Simulation summary

Within r²SCAN+D3, amorphous Ge24As12Se64 (remark: a learned potential made the glass) is found to have a calculated energy gap excluding band tails of 1.73 eV.
Within hybrid DFT (HSE06), amorphous As24Te76 (remark: a learned potential made the glass) is found to have a calculated energy gap excluding band tails of 1.18 eV.
Within hybrid DFT (HSE06), melt-quenched amorphous S-As-Ge-Si-Se (27 at.% As, 18 at.% Ge, 13 at.% Si and 4.6 at.% Se, balance S) (remark: a learned potential made the glass) is found to have a calculated energy gap excluding band tails of 2.35 eV.
Within hybrid DFT (HSE06), melt-quenched amorphous GeTe₄ (remark: a learned potential made the glass) is found to have a calculated energy gap excluding band tails of 1.27 eV.